| Formula | Space group | System | Theory | Result |
|---|---|---|---|---|
| Sc2Ga3AlN6 | C2/m | (100) face, 13.6 Å film | PBEsol | surface energy 2.2 J/m2 |
| V3Mo2Ru | P4/mmm | Ni_Ru, 1 in 4 | PBEsol | a-axis length 3.012 Å; unit cell dimension c 9.022 Å; doped-site bond distance d_avg, averaged over the 8 nearest neighbours 2.605 Å; relative change in volume per atom -0.539 % |